Simulation summary

We ran r2SCAN on the (110) surface plane of cubic Zr₃Ta₃N (Fd3̄m) (a half layer of Ta termination above 2 Zr and, on the other side, a half layer of Ta termination above Zr₂Ta₃N) and found that its average surface formation energy is 2.14 J/m^2 and its azimuthally averaged mean surface stress (tensile > 0) is 2.3 N/m.
When the (001) surface plane of monoclinic Cu₂HgGeTeSe₃ (Cm) (a half layer of Cu termination above 2 Se and, on the other side, a half layer of Cu termination above Te) is calculated with r²SCAN+rVV10, the average surface formation energy is 0.44 J/m^2 and the azimuthally averaged mean surface stress (tensile > 0) is 0.2 N/m.
We ran r²SCAN+rVV10 on the (101) surface of chalcopyrite ZnGeSb2 (I-42d) (ending in half a plane of Sb over Zn, Sb and Ge) and found that its average surface formation energy is 0.73 J/m^2, its depth of empty surface states below the conduction band minimum is 0.22 eV and its azimuthally averaged mean surface stress (tensile > 0) is 1.3 N/m.
We ran r2SCAN on the (110) surface plane of cubic Cu₆GaO₈ (Fm3̄m) (a half layer of O termination above a half layer of Cu, a half layer of O and Cu₂GaO₄) and found that its average surface formation energy is 0.96 J/m^2 and its azimuthally averaged mean surface stress (tensile > 0) is 1.8 N/m.
When the (112̄0) surface plane of hexagonal ZrCoGa (P6̄2m) (2 Ga termination above 3 Co and, on the other side, Ga termination above 2 Zr) is calculated with r2SCAN, the average surface formation energy is 2.09 J/m^2 and the azimuthally averaged mean surface stress (tensile > 0) is 1.6 N/m.
When the (111) surface of Fe3Ir (Fm-3m) (ending in Fe over Ir and, on the other side, ending in Fe over Fe and Ir) is calculated with r2SCAN, the average surface formation energy is 2.59 J/m^2 and the azimuthally averaged mean surface stress (tensile > 0) is -0.1 N/m.
When the (33-1) surface of MgCd2Te3 (Cc) (ending in MgCd2Te3 over MgCd2Te3) is calculated with r²SCAN+rVV10, the average surface formation energy is 0.40 J/m^2 and the azimuthally averaged mean surface stress (tensile > 0) is 0.2 N/m.
We ran r2SCAN on the (011̄2) surface plane of rhombohedral Cu₂Cr₃TaS₈ (R3̄m) (Cu termination above Cr₂S₄ and, on the other side, CrTaS₄ termination above Cu) and found that its average surface formation energy is 0.73 J/m^2 and its azimuthally averaged mean surface stress (tensile > 0) is -0.2 N/m.
When the (001) surface of SrNiSn3 (I4mm) (ending in Sr over Sn and, on the other side, ending in Ni over 2 Sn) is calculated with r2SCAN, the average surface formation energy is 0.79 J/m^2 and the azimuthally averaged mean surface stress (tensile > 0) is -0.4 N/m.
We ran r2SCAN on the (001) surface plane of tetragonal Ti₃Pt₄Bi₂Sb₂ (I4̄2m) (a half layer of Pt termination above Sb and, on the other side, a half layer of Pt termination above TiBi₂) and found that its average surface formation energy is 1.39 J/m^2 and its azimuthally averaged mean surface stress (tensile > 0) is 1.1 N/m.
When the (001) surface plane of monoclinic Zr₂TiPd₄As₄ (Pm) (Zr termination above As and Pd and, on the other side, As termination above Pd, Pd, As and Ti) is calculated with r2SCAN, the average surface formation energy is 1.46 J/m^2 and the azimuthally averaged mean surface stress (tensile > 0) is 1.2 N/m.
We ran r2SCAN on the (101) surface plane of orthorhombic SrSi₆N₈ (Imm2) (a half layer of Sr termination above 2 N) and found that its average surface formation energy is 2.20 J/m^2 and its azimuthally averaged mean surface stress (tensile > 0) is 0.8 N/m.
When the (0001) surface plane of hexagonal Ti₂Ge (P6̄2m) (Ti₃Ge₂ termination above Ti₃Ge and, on the other side, Ti₃Ge termination above Ti₃Ge₂) is calculated with r2SCAN, the average surface formation energy is 2.04 J/m^2 and the azimuthally averaged mean surface stress (tensile > 0) is 1.5 N/m.
We ran r²SCAN+rVV10 on the (011̄5) surface plane of rhombohedral Y₈C₃O (R3̄m) (2 Y termination above CO and, on the other side, 2 Y termination above 2 C) and found that its average surface formation energy is 1.26 J/m^2 and its azimuthally averaged mean surface stress (tensile > 0) is 1.2 N/m.
We ran r2SCAN on the (112̄1) surface plane of BaNiO3-type barium titanium sulfide (BaS₂ (out of BaS₃) termination above Ti and, on the other side, S (out of BaS₃) termination above Ti) and found that its average surface formation energy is 0.43 J/m^2 and its azimuthally averaged mean surface stress (tensile > 0) is 0.4 N/m.
We ran r2SCAN on the (011) surface of Ca2MgNi2 (Immm) (ending in Mg over CaNi and, on the other side, ending in CaNi over CaNi) and found that its average surface formation energy is 0.90 J/m^2 and its azimuthally averaged mean surface stress (tensile > 0) is 0.6 N/m.
We ran r2SCAN on the (112̄1) surface plane of hexagonal HoCuAl (P6̄2m) (2 Cu termination above 2 Ho and, on the other side, Al termination above Cu) and found that its average surface formation energy is 1.41 J/m^2 and its azimuthally averaged mean surface stress (tensile > 0) is 1.0 N/m.
We ran r2SCAN on the (051) surface of Cu2SiO3 (Imm2) (ending in CuO over half a plane of O and Si and, on the other side, ending in half a plane of O over Cu) and found that its average surface formation energy is 1.09 J/m^2 and its azimuthally averaged mean surface stress (tensile > 0) is 0.6 N/m.
We ran r2SCAN on the (100) surface plane of cubic Ca₁₉In₈N₇ (Fm3̄m) (5 Ca termination above In₄N and, on the other side, Ca₉N₅ termination above 5 Ca) and found that its average surface formation energy is 0.71 J/m^2 and its azimuthally averaged mean surface stress (tensile > 0) is 1.1 N/m.
We ran r2SCAN on the (0001) surface of Ba3Au2 (R-3) (ending in 3 Ba over 3 Au and, on the other side, ending in Ba over 3 Ba) and found that its average surface formation energy is 0.43 J/m^2 and its azimuthally averaged mean surface stress (tensile > 0) is 0.6 N/m.
When the (111̄) surface plane of monoclinic SrAs₃ (strontium triarsenide) (C2/m) (As termination above As and As and, on the other side, Sr termination above As) is calculated with r²SCAN+rVV10, the average surface formation energy is 0.77 J/m^2 and the azimuthally averaged mean surface stress (tensile > 0) is 0.8 N/m.
When the (110) surface plane of L12 TiIr₃ (TiIr termination above 2 Ir and, on the other side, 2 Ir termination above TiIr) is calculated with r2SCAN, the average surface formation energy is 3.02 J/m^2 and the azimuthally averaged mean surface stress (tensile > 0) is 2.1 N/m.
We ran r2SCAN on the (101) surface plane of tetragonal Cu₂CdO₄ (I4₁/a) (a half layer of O termination above O and Cd and, on the other side, a half layer of O termination above O and O) and found that its average surface formation energy is 1.61 J/m^2 and its azimuthally averaged mean surface stress (tensile > 0) is 0.3 N/m.
We ran r2SCAN on the (101̄2) surface plane of hexagonal CeAuGe (P6₃mc) (Au termination above Ge and 2 Ce and, on the other side, Ge termination above Au and 2 Ce) and found that its average surface formation energy is 1.07 J/m^2 and its azimuthally averaged mean surface stress (tensile > 0) is 0.9 N/m.
We ran r²SCAN+rVV10 on the (001) surface plane of tetragonal Ba₈Sb₄H₂O (I4/mmm) (Ba termination above Sb) and found that its average surface formation energy is 0.42 J/m^2, its energy of occupied surface states above the valence band maximum is 0.49 eV and its azimuthally averaged mean surface stress (tensile > 0) is 0.8 N/m.
We ran r²SCAN+rVV10 on the (101̄) surface plane of monoclinic LaBiIn₂Se₄ (P2/m) (Se termination above LaIn and, on the other side, Se termination above BiIn) and found that its average surface formation energy is 0.39 J/m^2 and its azimuthally averaged mean surface stress (tensile > 0) is 0.2 N/m.
We ran r2SCAN on the (111) surface plane of cubic Nb₃Al₂C (P4₁32) (Nb₃C₃ termination above 3 Nb and, on the other side, 3 Nb termination above 3 Al) and found that its average surface formation energy is 2.49 J/m^2 and its azimuthally averaged mean surface stress (tensile > 0) is 1.1 N/m.
We ran r2SCAN on the (112̄0) surface plane of hexagonal La₂Mn₃Cu₉P₇ (P6̄) (Mn (out of MnCu) termination above P and, on the other side, Cu (out of MnCu) termination above Cu) and found that its average surface formation energy is 1.19 J/m^2 and its azimuthally averaged mean surface stress (tensile > 0) is 0.6 N/m.
When the (001) surface plane of orthorhombic La₆SiP₄ (Cmcm) (La termination above P and, on the other side, LaSi termination above La) is calculated with r²SCAN+rVV10, the average surface formation energy is 0.94 J/m^2 and the azimuthally averaged mean surface stress (tensile > 0) is 0.0 N/m.
We ran r2SCAN on the (110) surface plane of orthorhombic NbZnAl (Imma) (ZnAl termination above Nb and, on the other side, Nb termination above ZnAl) and found that its average surface formation energy is 2.43 J/m^2 and its azimuthally averaged mean surface stress (tensile > 0) is 2.5 N/m.
When the (001) surface plane of orthorhombic Y₄Ni₃Al (Pmm2) (Y termination above Al and, on the other side, Y termination above Ni, Ni, Y and Y) is calculated with r2SCAN, the average surface formation energy is 0.90 J/m^2 and the azimuthally averaged mean surface stress (tensile > 0) is 0.7 N/m.
When the (010) surface plane of orthorhombic La₅Ge₆ (Cmmm) (La termination above Ge) is calculated with r2SCAN, the average surface formation energy is 0.70 J/m^2 and the azimuthally averaged mean surface stress (tensile > 0) is 1.3 N/m.